amorphous Ag₁₀As₁₇S₇₃ (at.%)
functional: r²SCAN+rVV10
remark: a learned potential made the glass
dens.: 3.19 g/cc